First-principles data

Task: estimate the DFT-LDA result for a 2D slab of CaCl2.
Answer: electron effective mass 0.93 electron masses

Task: estimate the DFT-LDA result for a 2D slab of SnBiSbTe4 (in-plane uniaxial ε = +1%, ⊥ shortest lattice translation).
Answer: electron effective mass 0.10 electron masses

Q: What does r2SCAN+D3(BJ) give for tetragonal HgBr [I4/mmm] (applied [110]–[001] shear of +3.38%)?
A: The electron effective mass is 0.35 electron masses.

Q: What does DFT (PBEsol) give for tetragonal Sr2TiGeO6 [I4/m] (keeping the Sr2TiPbO6 lattice) (remark: doubtful)?
A: The electron effective mass is 0.45 electron masses.

Task: estimate the DFT (PBEsol) result for tetragonal LiAuIn2Se4 [I-4].
Answer: electron effective mass 0.05 electron masses

Task: estimate the DFT (PBE) result for tetragonal LuSi2TaO8 [I-4] (remark: doubtful: the k-points may have missed a band edge, or a crossing of bands).
Answer: electron effective mass 4.34 electron masses

Q: What does rVV10 give for SnCl4 [P2/c]?
A: The electron effective mass is 0.59 electron masses.

Q: What does r2SCAN meta-GGA give for trigonal Ga3Al2BN6 [P3m1]?
A: The electron effective mass is 0.28 electron masses.

Task: estimate the PBE+U result for H4MgO2BrCl [Cm] (on the lattice of H4MnO2BrCl).
Answer: electron effective mass 0.40 electron masses

Task: estimate the DFT-LDA result for orthorhombic Ba2ZrTiO6 [Amm2].
Answer: electron effective mass 0.63 electron masses

Task: estimate the GLLB-SC result for MgZnSSe [R3m].
Answer: electron effective mass 0.18 electron masses

Task: estimate the r2SCAN+SOC result for monoclinic La2ScInO6 [P21/c] ((001) biaxial strain, ε = +2.4%) (remark: doubtful).
Answer: electron effective mass 1.34 electron masses

Task: estimate the r2SCAN meta-GGA result for monoclinic NaCrO2 [C2/m] (uniaxial strain ∥ [001]: +3%).
Answer: electron effective mass 1.15 electron masses

Q: What does optB88-vdW give for orthorhombic LiCH3O3 [Pna21] ((001) biaxial strain, ε = -1.5%)?
A: The electron effective mass is 2.81 electron masses.

Q: What does DFT (PBEsol) give for tetragonal SnSiO4 [I-4]?
A: The electron effective mass is 0.60 electron masses.

Q: What does DFT (PBE) give for rhombohedral Y3Sc3InN7 [R3m] (uniaxial strain ∥ [0001]: +1.5%)?
A: The electron effective mass is 0.33 electron masses.

Task: estimate the PBE+D3(BJ) result for Ga4TeSe3 [P3m1] (+2.4% uniaxial strain along [11-20], other dimensions held).
Answer: electron effective mass 0.07 electron masses

Q: What does DFT (PBE) give for Hf2GeSiO8 [Cmm2] (+5.4% shear strain between [001] and [100])?
A: The electron effective mass is 0.64 electron masses.

Q: What does DFT (PBEsol) give for trigonal HfZr2O6 [P-3m1] (at 2 GPa)?
A: The electron effective mass is 0.81 electron masses.

Q: What does DFT (PBEsol) give for rhombohedral YSc2Ga2N5 [R-3m]?
A: The electron effective mass is 0.40 electron masses.

Task: estimate the DFT-LDA result for tetragonal Al2PAs [P-4m2].
Answer: electron effective mass 0.34 electron masses

Q: What does DFT-LDA give for Al2InGaO6 [P-3m1] (+2.25% uniaxial strain along [0001])?
A: The electron effective mass is 0.29 electron masses.

Q: What does r2SCAN+rVV10 give for half-Heusler LiMgP [F-43m]?
A: The electron effective mass is 0.31 electron masses.

Task: estimate the r2SCAN meta-GGA result for LaGe2NbO6 [Amm2] (remark: doubtful).
Answer: electron effective mass 0.84 electron masses